Simulation summary

r2SCAN+rVV10 predicts that NaUO₃(OH) (space group R3m, #160) has a ρ of 6.88 g/cm³, a decomposition energy (negative if stable) of 82 meV atom⁻¹ and a crystal binding energy relative to isolated atoms of 5.51 eV/atom.

r2SCAN gives MgHgSiTe4 (space group I-4) (no spin) a ρ of 5.50 g/cm³ and a crystal binding energy relative to isolated atoms of 2.66 eV/atom.

r2SCAN gives MgMn₆Ge₆ (space group Cmmm, #65) a ρ of 6.69 g/cm³, a decomposition energy (negative if stable) of 57 meV atom⁻¹, a crystal binding energy relative to isolated atoms of 3.54 eV/atom and a total DOS at the Fermi energy of 0.37 per eV per atom.

r2SCAN gives Cs2BiCl5 (space group C2/m) a ρ of 3.81 g/cm³, a decomposition energy (negative if stable) of 10 meV atom⁻¹ and a crystal binding energy relative to isolated atoms of 3.06 eV/atom.

r2SCAN gives NiCu₃N (space group Pm3̄m, #221) a ρ of 8.14 g/cm³, a decomposition energy (negative if stable) of 328 meV atom⁻¹, a crystal binding energy relative to isolated atoms of 3.91 eV/atom and a total DOS at the Fermi energy of 0.16 per eV per atom.

r2SCAN predicts that ZrTiAs (space group I4/mmm, #139) has a ρ of 6.69 g/cm³, a decomposition energy (negative if stable) of -85 meV atom⁻¹, a crystal binding energy relative to isolated atoms of 5.51 eV/atom and a total DOS at the Fermi energy of 0.47 per eV per atom.

PBE gives RuAs3 (space group Im-3) a ρ of 6.87 g/cm³, a decomposition energy (negative if stable) of 100 meV atom⁻¹, a crystal binding energy relative to isolated atoms of 4.10 eV/atom and a total DOS at the Fermi energy of 0.93 per eV per atom.

r2SCAN predicts that MgZr₂Nb₅ (space group P4/mmm, #123) has a ρ of 7.02 g/cm³, a decomposition energy (negative if stable) of 33 meV atom⁻¹, a crystal binding energy relative to isolated atoms of 5.62 eV/atom and a total DOS at the Fermi energy of 1.31 per eV per atom.

r2SCAN predicts that KGeP (space group P4̄3m, #215) has a ρ of 2.96 g/cm³, a decomposition energy (negative if stable) of 157 meV atom⁻¹ and a crystal binding energy relative to isolated atoms of 2.96 eV/atom.

In the lab, CuTe (Pmmn) shows a cohesive energy of 578 kJ/mol (heats of formation). In the lab, CuTe (vulcanite, Pmmn) shows a density of 7.1 g/cm³ (calculated from X-ray cell). r2SCAN+rVV10 predicts that CuTe (space group P4₂/mnm, #136) has a ρ of 6.73 g/cm³, a decomposition energy (negative if stable) of 42 meV atom⁻¹, a crystal binding energy relative to isolated atoms of 3.34 eV/atom and a total DOS at the Fermi energy of 0.12 per eV per atom.

PBE predicts that LiBePO4 (space group I-4) has a ρ of 2.60 g/cm³, a decomposition energy (negative if stable) of -28 meV atom⁻¹ and a crystal binding energy relative to isolated atoms of 5.52 eV/atom.

r2SCAN+rVV10 gives Rb₂NaAsBr₆ (space group Fm3̄m, #225) a ρ of 3.85 g/cm³, a decomposition energy (negative if stable) of 42 meV atom⁻¹ and a crystal binding energy relative to isolated atoms of 2.82 eV/atom.

r2SCAN+rVV10 predicts that KTi3Cl6 (space group R-3) has a ρ of 2.69 g/cm³, a decomposition energy (negative if stable) of 106 meV atom⁻¹ and a crystal binding energy relative to isolated atoms of 4.13 eV/atom.

r2SCAN gives SrEuHf₂O₆ (space group Cmmm, #65) a ρ of 8.41 g/cm³, a decomposition energy (negative if stable) of 22 meV atom⁻¹ and a crystal binding energy relative to isolated atoms of 6.99 eV/atom.

In experiments on BaB6 (Pm-3m), the density is 4.36 g/cm³ (cubic, 289 K). r2SCAN predicts that BaB₆ (space group Pm3̄m, #221) has a ρ of 4.32 g/cm³, a crystal binding energy relative to isolated atoms of 6.10 eV/atom and a total DOS at the Fermi energy of 0.01 per eV per atom.

r2SCAN predicts that orthorhombic YInO₃ has a ρ of 6.47 g/cm³, a decomposition energy (negative if stable) of 44 meV atom⁻¹ and a crystal binding energy relative to isolated atoms of 5.83 eV/atom.